According to rev-vdW-DF2//r2SCAN+rVV10, initially bare bixbyite In2O3(111), after replacing 5.1 O per nm² by S (1.78 nm² cell) has a shift of the vacuum level from the unmodified surface (against the potential deep in the slab) of 0.63 eV.
According to r2SCAN+rVV10 on rescaled rev-vdW-DF2 geometries, a substitutional I atom in the top layer of Ti(0001) (I relaxes off the site) (remark: the same calculation in rev-vdW-DF2 missed its lab check on pure metals; magnetic, but relaxed without spin; metastable, as a structure with a displaced host atom lies lower; reference state: magnetic, but relaxed without spin) has a segregation energy (from the like site 4.5 Å deep, negative if this site is favored) of -2.87 eV.
At the detailed balance with unit sticking on rev-vdW-DF2 level, HF/NiSi₂(111) (Si-terminated) (remark: this method missed its lab check on binding energies) shows a log10 of the desorption rate constant in s⁻¹ (200 °C) of 12.0, a log10 of the desorption rate constant in s⁻¹ (300 °C) of 12.2 and a log10 of the desorption rate constant in s⁻¹ (400 °C) of 12.3.
At the ωB97M-V//ωB97X-D3(BJ) level, gaseous GaMe2(GeH3) (name: (germyl)dimethylgallium) shows a Ge 4p share of the orbital emptied by vertical ionization of 41 %, a C 2p share of the orbital emptied by vertical ionization of 21 %, a Ga 4p share of the orbital emptied by vertical ionization of 15 %, a H 1s share of the orbital emptied by vertical ionization of 13 %, a share of the orbital emptied by vertical ionization that lies outside the free atoms' occupied shells of 5 % and a root-mean-square radius of the orbital emptied by vertical ionization of 2.1 Å.
At the DLPNO-CCSD(T)/CBS//B3LYP-D4 plus ωB97M-V/SMD solvation level, the aqueous cleavage of the Si-O bond of Si(OH)3-OH by HF (2 further explicit waters, etchant at 1 mol/L, associative path) (remark: this method missed its lab check; in ωB97M-V/SMD it lies below a neighboring minimum, so is no barrier from that side) shows a Gibbs energy of the second transition state relative to the separated reactants (2 H transfers, 25 °C) of 60.6 kJ/mol.
According to BEEF-vdW on rev-vdW-DF2 geometries, an ordered monolayer of the phosphonic acid C8H19O3P (R-PO(OH)2 → RPO3H* + ½ H2, R = octyl) on bare (111)-oriented gold surface (3.92 molecules per nm², 2 per cell) (remark: this kind of calculation missed its lab check; such changes were mostly too negative; without the herringbone reconstruction) has a change in work function on coating of -0.45 eV.
According to PBEsol + Landauer transport, the Σ29 (423)[11-2] symmetric tilt grain boundary in bcc Ta (remark: the same calculation in r2SCAN missed its lab check) has a specific resistance of 0.644 fΩ m², a mean electron reflection probability of 53.2 % and a Landauer conductance per area of 0.8266 ×10¹⁵ S/m².
According to PBE0-D3(BJ)//ωB97X-D3(BJ), dissociative electron attachment to gas-phase NbH₂ yielding NbH⁻ + H (remark: not checked against measurements; a ground state's spin is unsure) has a thermochemical threshold energy at 0 K of 2.05 eV.
At the r2SCAN ΔSCF on r2SCAN+rVV10 geometries level, an N atom (in C4H14N3Zr; bonded to 2 C and Zr; one of 2 alike) of the adsorbed product of the step O-Zr(NMe2)3* + NH3 → O-Zr(NH2)(NMe2)2* + HNMe2 (earlier: Zr(NMe2)4 binds at O-H and loses NMe2 as HNMe2) on SiO₂(101) (α-cristobalite, single SiOH: 4.9 nm⁻²) (coverage 0.61 per nm²) (remark: its lab check passed, but had no case like this; the product may have lower forms) shows a core-level N 1s binding energy (from the vacuum level of the adsorbate-free surface, calibrated to one measured line) of 403.02 eV.
According to ωB97M-V//r2SCAN+rVV10, atomic F adsorbed on hydroxylated monoclinic ZrO2(-111), with 2.3 terminal OH, 2.3 bridging OH and 2.3 H2O per nm² (coverage 0.75 per nm²) (remark: not checked against measurements) has an adsorption energy (negative if bound) of -2.30 eV and an adsorption energy (against half a free F2 molecule) of -1.49 eV.
According to RPBE//rev-vdW-DF2, the reaction Al(CH3CH(CH2)CH3)3* → Al(CH3CH(CH2)CH3)2* + CH3CH(CH2)CH3* on Al-terminated θ-CuAl2(001) (remark: no saddle, as the path falls straight to the products; the reactant is unbound in this method, so this means little) has an energy of the proposed path's top above the adsorbed reactant of 0.31 eV.
At the LAK on r2SCAN geometries level, tetragonal SnO₂ (P42/mnm) with 4.17% of the Sn atoms replaced by Ce (1.1×10²¹ cm⁻³) (periodic array of neutral dopants, at the undoped r2SCAN lattice, no spin-orbit coupling) (remark: not checked against measurements) shows a mean energy of the second-lowest Ce f level in the conduction band (above the valence band edge) of 3.03 eV, a bottom of the second-lowest Ce f level in the conduction band (above the valence band edge) of 2.77 eV, a top of the second-lowest Ce f level in the conduction band (above the valence band edge) of 3.42 eV, a filling of the second-lowest Ce f level in the conduction band of 0.0 % and a share on Ce of the second-lowest Ce f level in the conduction band of 91 %.
At the transition-state theory on optB88-vdW//r2SCAN+rVV10 level, 1-hexyne adsorbed on amorphous HfO₂ with 6.7 OH/nm² (1.19 nm² cell) (remark: not checked against measurements; one patch of a glass that a learned potential made) shows a Arrhenius activation energy of molecular desorption (250 °C) of 0.98 eV, a log10 of the rate constant of molecular desorption in s⁻¹ (150 °C) of 5.4, a log10 of the rate constant of molecular desorption in s⁻¹ (250 °C) of 7.7, a log10 of the rate constant of molecular desorption in s⁻¹ (350 °C) of 9.2 and a log10 of the rate constant of molecular desorption in s⁻¹ (450 °C) of 10.2.
At the DFT-r2SCAN level, a pair made of a substitutional fluorine impurity at the carbon site and a substitutional boron impurity at the silicon site (FC–BSi) in 4H-carborundum (space group P6₃mc, hexagonal) (4H polytype, charge +2, Cs symmetry, local vibrational mode: the 2nd highest of 2, mostly of atoms other than the defect's B and F, in a phonon gap) (remark: its lab check passed, but had no case like this) shows an isotope shift of the harmonic wavenumber (¹⁰B in place of ¹¹B at the defect's B) of 0.8 cm-1.
According to DFT (LDA), P21/c ZrO₂ co-doped with 6.25% La and 6.25% Al on the cation sublattice, charge-compensated by vacancies on 3.12% of O sites (stress-free, one quasi-random Zr28La2Al2O62 cell) (remark: not checked against measurements) has a calculated band gap (counting any defect levels) of 3.61 eV.
According to DD-RSH-CAM, interstitial chromium (Crᵢ) in trigonal tellurium (space group P3₁21, trigonal) (remark: an unsure finite-size correction; a lower state may be missing; a charge may not be stable; this method missed its lab check on levels) has a zero phonon line (electron capture at charge +2) of 0.29 eV, a relaxation energy (electron capture at charge +2) of 0.23 eV, a mean phonon energy (electron capture at charge +2) of 7 meV, a lower bound on the Huang Rhys factor (electron capture at charge +2) of 31.5 and a classical barrier to nonradiative capture (electron capture at charge +2) of 0.00 eV.
According to HSE06 on r2SCAN geometries, a Zn atom (bonded to 4 O; to 5 O without the defect; 2.82 Å from the defect) at interstitial H (charge -1; as a hydroxyl; nearest metals Ga at 2.5 Å, Zn at 2.6 Å, Zn at 2.7 Å, In at 2.7 Å and Zn at 2.8 Å) in amorphous InGaZnO₄ quenched at 270 K/ps (remark: such values missed their lab check; a learned potential made the glass; it may ionize in a larger cell; metals trap two of the electrons, and in HSE06 such forms are almost never as stable as charge +1; includes a lasting rearrangement of the glass) has a quadrupole coupling C_Q of ⁶⁷Zn of -25.4 MHz.
At the DFT-r2SCAN level, Cu at the bcc Mo Σ13 (431)[-111] symmetric tilt boundary (most stable site, one solute atom per 1.01 nm²) shows a shortest Cu-Mo distance from the solute of 2.48 Å, a Bader charge of the Cu solute of -0.59 e and a Voronoi volume of the Cu solute of 15.1 Å³.
At the r2SCAN+rVV10 level, a rearranged form of fluorinated rutile TiO2(110), with terminal F and bridging F, after adsorbing 3.5 HF per nm² (1.15 nm² cell) (remark: a rebuilt layer, which a real surface needn't reach; from a provisional projection; sensitive to the slab's thickness) shows a mean ICOHP of the intact back bonds to F, O before the modification (surface Ti bonded to 1 F of the added atoms) of -4.28 eV and a mean ICOHP of the intact back bonds to F, O after the modification (surface Ti bonded to 1 F of the added atoms) of -4.06 eV.
According to HSE06-D3(BJ)//r2SCAN+rVV10, the reaction N-AlCl2* + H → N-AlCl* + HCl (ligand's removal by a hydrogen atom; following N-H* + AlCl3 → N-AlCl2* + HCl; the grafted Al is bonded to one N and two NH2 of the surface) on AlN(10-10) passivated with NH₂ on Al and H on N, one on each top-layer atom (0.93 nm² cell) (remark: not checked against measurements) has an activation barrier (from the adsorbed state) of 0.88 eV, a transition-state energy (relative to the separated reactants) of 0.84 eV, a reverse barrier (from the adsorbed products) of 0.10 eV and an overall barrier (largest rise from any state to a later one, desorption included) of 0.98 eV.
According to ωB97M-V//ωB97X-D3(BJ), gaseous Hf(OMe)3(SMe) (name: (methanethiolato)trimethoxohafnium) (remark: not checked against measurements; the ion is at best metastable; a dipole-bound anion wouldn't show in this basis) has an adiabatic electron affinity of -0.37 eV.
According to HSE06 on r2SCAN geometries, an O atom (bonded to 1 In and 2 Ga; 2.94 Å from the defect) at an O vacancy holding two H (charge 0; as two H on metals; the missing O was bonded to 1 In and 2 Ga; nearest metals Ga at 1.8 Å, In at 2.1 Å, Ga at 2.9 Å, Ga at 3.0 Å and Ga at 3.3 Å) in In-Ga-O in the amorphous phase (In:Ga at. ratio 1:1) (remark: such values missed their lab check; a learned potential made the glass; includes a lasting rearrangement of the glass) has a quadrupole coupling C_Q of ¹⁷O of -4.04 MHz.
At the rev-vdW-DF2 on r2SCAN+rVV10 geometries level, one Zn atom on a free-standing trigonal-prismatic (1H) MoSe₂ monolayer with two adjacent Se top-bottom pairs missing (remark: not checked against measurements; assumes that the spin changes freely; leaving the opening costs more) shows a barrier to pass through the sheet from where it lands of 0.57 eV.
According to rev-vdW-DF2, cyclo[CCHCHCHCHCH] adsorbed on Si-terminated C54-TiSi2(111) precovered with 18.4 Si per nm² (1.36 nm² cell) (remark: the surface itself rearranges; the layer rearranges into a lower form than its reference; an adsorbed state may be short-lived; the layer is metastable) has a shortest bond from adsorbate C to surface Si of 1.88 Å and a longest C-C bond length within the adsorbate of 1.41 Å.
According to B2GP-PLYP-D3(BJ)//ωB97X-D3(BJ), the gas-phase ion-pair formation e⁻ + AlMe3(OMe2) → AlMe3⁻ + Me2O⁺ + e⁻ (remark: not checked against measurements) has a thermochemical threshold energy at 0 K of 10.78 eV.
At the ωB97M-V//ωB97X-D3(BJ) level, gaseous W(NH2)2 (name: diamidotungsten) shows a W 6s share of the extra electron's orbital in the relaxed anion of 61 %, a W 5d share of the extra electron's orbital in the relaxed anion of 27 %, a share of the extra electron's orbital in the relaxed anion that lies outside the free atoms' occupied shells of 9 % and a root-mean-square radius of the extra electron's orbital in the relaxed anion of 2.4 Å.
At the B3LYP-D4/C-PCM with no outer waters level, [MoO(OH)₂(H₂O)₃]+ (solvent: water) (distorted octahedral, doublet) shows a highest harmonic wavenumber of 3818 cm-1.
According to a mean-field microkinetic model on r2SCAN+rVV10//rev-vdW-DF2 (worse than guessing on published processes), thermally activated (plasma-free) ALD of WSi₂ on tetragonal WSi₂(112) with Si termination, exposures in the order WF₆, SiH₄, H₂ (doses: 10 Pa for 2 s then 100 Pa for 10 s then 100 Pa for 10 s, with 5 s purges) (remark: this model missed its lab check; some by-products' volatility is assumed; saturation is unsure, as dense layers rebuild the surface; no growth of WSi2; that may be false, as this functional puts deposition too far uphill; not yet steady) has a net Si growth per cycle (200 °C) of -0.044 atoms/nm² and a net W growth per cycle (200 °C) of 0.031 atoms/nm².
At the harmonic transition-state theory on optB88-vdW//rev-vdW-DF2 level, the reaction CNH2* → CNH* + H* on Si-terminated CoSi2(111) (remark: the same calculation in rev-vdW-DF2 missed its lab check on barriers) shows a log10 of the forward rate constant in s⁻¹ (200 °C) of 2.5, a log10 of the forward rate constant in s⁻¹ (300 °C) of 4.3, a log10 of the forward rate constant in s⁻¹ (400 °C) of 5.6 and a log10 of the backward rate constant in s⁻¹ (300 °C, per site at unit coverages) of 2.9.
At the DFT-r2SCAN level, a Zn atom (bonded to 4 O; 3.11 Å from the defect) at interstitial H (charge +1; as a hydroxyl; nearest metals Zn at 2.2 Å, Zn at 2.5 Å, In at 2.6 Å, In at 2.8 Å and In at 2.8 Å) in In-Ga-Zn oxide (amorphous, 1:1:2 metal atomic ratio) (remark: such values missed their lab check; a learned potential made the glass) shows a quadrupole coupling C_Q of ⁶⁷Zn of 38.6 MHz and a field-gradient asymmetry η of 0.39.
According to r2SCAN with HSE06 band edges, a substitutional ruthenium impurity at the tantalum site (RuTa) in Ta₃N₅ (tritantalum pentanitride) (space group Cmcm, orthorhombic) (on the 8f site with 6 N neighbours at a mean 2.09 Å) (remark: a charge may not be stable) has a zero phonon line (hole capture at charge -1) of 1.41 eV, a relaxation energy (hole capture at charge -1) of 0.44 eV, a mean phonon energy (hole capture at charge -1) of 66 meV, a lower bound on the Huang Rhys factor (hole capture at charge -1) of 6.7, a classical barrier to nonradiative capture (hole capture at charge -1) of 0.53 eV and an emission width at 300 K (hole capture at charge -1) of 0.43 eV.
According to RPBE on rescaled r2SCAN geometries, N trapped at a vacancy of Si in RhSi (rhodium monosilicide) (space group Pnma, orthorhombic) (N next to 2 Si and 3 Rh, including the vacancy's formation, N taken from NH3 with release of H2, removed Si referred to the pure element) (remark: not checked against measurements) has a solution energy (without zero-point energy) of 5.01 eV and a solution energy (with zero-point energy from r2SCAN) of 4.58 eV.